[CCSD(T)//ωB97X-D3(BJ)] the gas-phase dissociative ionization e⁻ + AsI3 → AsI2 + I⁺ + 2 e⁻ (remark: not checked against measurements): 0 K thermochemical limit for the reaction = 12.04 eV